Crystal & Space group & System & Method & Result \\
\hline
orthorhombic ErNiCu intermetallic & Imma, No. 74 & (211) face, slab: large & the study of adsorption in BEEF-vdW (on RPBE's structures) & BEEF-vdW ensemble spread of the Cl* binding energy 0.23 eV; standard deviation σ_BEEF of the binding energy of adsorbed OH 0.30 eV; BEEF-vdW ensemble uncertainty in the adsorption energy difference between Cl and OH 0.11 eV \\
trigonal Na2Ag4In3 intermetallic & P-3m1, No. 164 & (10-10) face, slab: large & the study of adsorption in BEEF-vdW (on RPBE's structures) & BEEF-vdW ensemble spread of the Cl* binding energy 0.23 eV \\
TiMoB2 & Amm2 & (111) surface, slab: large & the study of adsorption in BEEF-vdW (on RPBE's structures) & BEEF-vdW ensemble spread of the Cl* binding energy 0.17 eV \\
monoclinic Ti7Sn4 intermetallic & Pm, No. 6 & (10-1) face, slab: large & the study of adsorption in BEEF-vdW (on RPBE's structures) & BEEF-vdW ensemble spread of the Cl* binding energy 0.22 eV; standard deviation σ_BEEF of the binding energy of adsorbed OH 0.30 eV; BEEF-vdW ensemble uncertainty in the adsorption energy difference between Cl and OH 0.13 eV \\
trigonal sodium nickel sulfide (NaNi2S2) & P-3m1, No. 164 & (10-11) face & the study of adsorption in BEEF-vdW (on RPBE's structures) & BEEF-vdW ensemble spread of the Cl* binding energy 0.12 eV \\
LiNi2S2 & P-3m1 & (0001) surface & the study of adsorption in BEEF-vdW (on RPBE's structures) & BEEF-vdW ensemble spread of the Cl* binding energy 0.22 eV \\
tetragonal NdPt2Zn9 intermetallic & I4_1/amd, No. 141 & (110) face, slab: large & the study of adsorption in BEEF-vdW (on RPBE's structures) & BEEF-vdW ensemble spread of the Cl* binding energy 0.15 eV; standard deviation σ_BEEF of the binding energy of adsorbed OH 0.19 eV; BEEF-vdW ensemble uncertainty in the adsorption energy difference between Cl and OH 0.08 eV \\
monoclinic hafnium nickel arsenide (Hf3Ni4As4) & Pm, No. 6 & (010) face, slab: large & the study of adsorption in BEEF-vdW (on RPBE's structures) & BEEF-vdW ensemble spread of the Cl* binding energy 0.16 eV \\